cubic intermetallic WCo2 (space group Fd-3m)
functional: r²SCAN
net magnetization: 1.31 Bohr magnetons per atom